How well do first-principles methods describe Pm2O3 (C2/m)?

Density. Calculations give 7.34 g/cm³ with DFT-r2SCAN and 7.46 g/cm³ with DFT-PBEsol. In the lab it is 7.48 g/cm³ (B-form (monoclinic)) and 7.354 g/cm³ (monoclinic).